Calculated properties

* monoclinic ZrTaSi₂ (space group P2₁/m, #11): r²SCAN calculated band gap Eg 0.00 eV
* Ta2NbC3 (space group P-6m2): GGA-PBE crystal density 11.70 g/cm³, average nearest-neighbor distance 2.273 Å, cell parameter a 3.052 Å, c-axis length 8.637 Å, ⟨d⟩ from the C site to its 6 NNs 2.275 Å
* orthorhombic ordered MgS₀.₆Se₀.₂Te₀.₂ (space group Imm2, #44): MACE-MPA-0 (machine-learned potential) polycrystalline shear modulus in the Voigt-Reuss-Hill approximation 16.85 GPa, VRH-averaged elastic modulus E 45.29 GPa
* tetragonal Fe₂Pt₃Ni₃ (space group P4̄m2, #115), ε_biax = -2% in the (001) plane: GGA-PBE net spin moment 1.18 μB/atom
* orthorhombic ordered Sn₀.₅Ge₀.₂₅Si₀.₂₅N (space group Pmc2₁, #26): HSE06@PBE calculated band gap Eg 1.10 eV
* 4H-SiC (space group P63mc), started as P63mc: GFN1-xTB (tight binding) elastic stiffness c33 454.7 GPa, elastic stiffness c44 114.0 GPa, Hill-averaged Poisson ratio 0.229, Vickers hardness predicted by an empirical model 20.39 GPa, longitudinal acoustic velocity (polycrystalline average) 11.41 km s⁻¹, transverse acoustic velocity vT in polycrystalline form 6.768 km s⁻¹ [experiment: C33 = 553 GPa (4H, 300 K), C44 = 163 GPa (4H, 300 K), Poisson's ratio = 0.14 (4H, single crystal, 298 K), Knoop hardness = 24.47 GPa (4-layer polytype, ceramic, 300 g load, mixed 4H/6H, powder with 0.22 wt% O), longitudinal speed of sound = 13.5 km/s (4H); SiC (phase not stated): transverse speed of sound = 7600 m/s (ceramic, 1.8% porosity)]
* tetragonal ordered ZnS₀.₈Se₀.₂ (space group I4̄m2, #119): Stillinger-Weber (force field) average volume per atom 20.4 Å3/atom
* monoclinic ordered Ga₀.₆₂₅Al₀.₃₇₅N (space group Cm, #8), +0.75% axial strain in the [001] direction: GGA-PBEsol calculated band gap Eg 2.62 eV
* cubic MnFeCo₆ (space group Fm3̄m, #225), lattice parameters set to MnFePd₆ values: PW91 net spin moment 2.13 μB/atom
* orthorhombic CuZnF₄ (space group Cmmm, #65): GGA-PBE calculated band gap Eg 1.21 eV
* orthorhombic RuCuGa₄ (space group Pmmm, #47), ε_biax = +1.5% in the (001) plane: MACE-MPA-0 (machine-learned potential) average volume per atom 16.3 Å3/atom
* VO₂(B), under +6.75% shear between [010] and [100]: GGA-PBE average nearest-neighbor distance 1.816 Å, smallest first-neighbour distance of oxygen 1.700 Å, maximum distance from O to its first-shell neighbors 2.108 Å